## AgInPCl (P-6m2), at 2 GPa
PBE results
cell volume per atom: 25.3 A^3/atom

## Mn3Co6Ga2Si (I4/mmm), +1% biaxial strain in the (001) plane
PBEsol results
cell volume per atom: 11.1 A^3/atom